According to TASK on r2SCAN geometries, ZnO (space group P63mc) with 1.39% Bi occupancy of the Zn sites (5.9×10²⁰ Bi atoms per cm³) (neutral dopants arranged periodically, fixed undoped r2SCAN cell, without spin-orbit interaction) (remark: not checked against measurements) has a Fermi level relative to the conduction band minimum in the rigid-band model of the undoped host with the same number of electrons of 0.789 eV and a rigid-band density of states at the Fermi level of the undoped host at the same electron concentration of 1.4e+21 per eV per cm³.